Computed values

## amorphous multicomponent oxide with In, Ga and Zn cations in a mole ratio of 1:4:1, O atom (bonded to 2 In and 2 Ga at 1.92 to 2.28 Å), defect-free, quenched sample 8
r2SCAN with semicore states results
remark: such values missed their lab check; a learned potential made the glass
¹⁷O quadrupolar coupling constant C_Q: -1.55 MHz

## amorphous In-Ga-Zn oxide (In:Ga:Zn = 1:3:6), O atom (bonded to 4 Zn; 3.49 Å from the defect) at an O vacancy with one H 2.5 Å away (charge -1; as H on metal; the missing O was bonded to 1 Ga and 2 Zn; the metals nearest to the vacant site are Zn at 1.3 Å, Ga at 1.7 Å, Ga at 2.8 Å, Zn at 2.9 Å and Zn at 3.4 Å)
HSE06 on r2SCAN geometries results
remark: such values missed their lab check; a learned potential made the glass; metals trap two of the electrons, and in HSE06 such forms are almost never as stable as charge +1
¹⁷O quadrupolar coupling constant C_Q: 0.85 MHz

## amorphous Ga-Zn oxide (Ga:Zn = 5:1), O atom (bonded to 3 Ga at 1.82 to 1.95 Å), defect-free, quenched sample 7
r2SCAN with semicore states results
remark: such values missed their lab check; a learned potential made the glass
¹⁷O quadrupolar coupling constant C_Q: 4.55 MHz

## amorphous multicomponent oxide with In, Ga and Zn cations in a mole ratio of 2:3:1, O atom (bonded to 2 In and 1 Ga at 1.86 to 2.09 Å), defect-free, quenched sample 5
LAK on r2SCAN geometries results
remark: such values missed their lab check; a learned potential made the glass
¹⁷O quadrupolar coupling constant C_Q: 5.38 MHz

## amorphous In-Ga-Zn oxide (In:Ga:Zn = 1:2:1), O atom (bonded to 1 Ga and 2 Zn; to 1 In, 1 Ga and 2 Zn without the defect; 2.48 Å from the defect) at an O vacancy (charge +2; the missing O was bonded to 2 In, 1 Ga and 1 Zn; nearest metals Ga at 2.1 Å, In at 2.3 Å, Zn at 2.6 Å, In at 3.1 Å and Zn at 3.3 Å)
LAK on r2SCAN geometries results
remark: such values missed their lab check; a learned potential made the glass
¹⁷O quadrupolar coupling constant C_Q: 3.40 MHz

## amorphous indium-gallium oxide (1:1 In:Ga), O atom (bonded to 2 In and 1 Ga; 3.34 Å from the defect) at an O vacancy with one H 3.7 Å away (charge -1; as H on metal; the missing O was bonded to 1 In and 2 Ga; the metals nearest to the vacant site are In at 1.5 Å, In at 2.0 Å, In at 2.4 Å, In at 3.3 Å and Ga at 3.3 Å)
HSE06 on r2SCAN geometries results
remark: such values missed their lab check; a learned potential made the glass; it may ionize in a larger cell; metals trap two of the electrons, and in HSE06 such forms are almost never as stable as charge +1
¹⁷O quadrupolar coupling constant C_Q: 5.34 MHz

## amorphous Ga-Zn oxide (Ga:Zn = 1:1), O atom (bonded to 2 Ga and 1 Zn; 3.98 Å from the defect) at an O vacancy holding one H (charge +1; as H on metal; the missing O was bonded to 2 Ga and 1 Zn; nearest metals Ga at 1.8 Å, Zn at 2.0 Å, Ga at 3.1 Å, Ga at 3.5 Å and Zn at 3.6 Å)
r2SCAN results
remark: such values missed their lab check; a learned potential made the glass
¹⁷O quadrupolar coupling constant C_Q: 4.83 MHz
asymmetry η<sub>Q</sub> of the quadrupole coupling tensor: 0.50

## amorphous multicomponent oxide with In, Ga and Zn cations in a mole ratio of 1:1:4, O atom (bonded to 1 Ga and 2 Zn; 1.71 Å from the defect) at an O vacancy holding two H (charge +2; as one H on metal and a hydroxyl; the missing O was bonded to 2 In and 2 Zn; nearest metals In at 1.9 Å, Zn at 2.1 Å, Zn at 2.2 Å, Ga at 3.1 Å and In at 3.2 Å)
LAK on r2SCAN geometries results
remark: such values missed their lab check; a learned potential made the glass
¹⁷O quadrupolar coupling constant C_Q: 4.51 MHz